Calculated properties

| Formula | Space group | System | Method | Remark | Result |
|---|---|---|---|---|---|
| diamond (C) | - | defect pair of a substitutional Si impurity and a substitutional Be impurity, charge -1, spin 1/2, about C3v symmetry, nucleus: C with 3 C at 1.52 Å and 1 Si at 1.75 Å, 1.75 Å from the atom with the most spin, mean of 3 alike | r2SCAN on HSE06 geometries | in a test radical the isotropic part was over 25% off the all-electron value | isotropic ¹³C hyperfine coupling constant 10.4 MHz; dipolar ¹³C hyperfine coupling constant T (A∥ = a_iso + 2T) 2.28 MHz |
| 4H-SiC | P63mc | Be on Si's site next to interstitial F, 4H polytype, charge 0, spin 1/2, on the hexagonal site of Si, about Cs symmetry, nucleus: C with 3 Si at 1.84 to 1.85 Å, with the most spin | HSE06 | - | isotropic ¹³C hyperfine coupling constant 74.2 MHz; dipolar ¹³C hyperfine coupling constant T (A∥ = a_iso + 2T) 61.3 MHz; net unpaired spin inside the atomic Voronoi polyhedron 0.657 electrons; spin-up minus spin-down s occupation in the atom's PAW sphere 0.022 electrons; p contribution to the site's PAW-sphere spin magnetisation 0.345 electrons |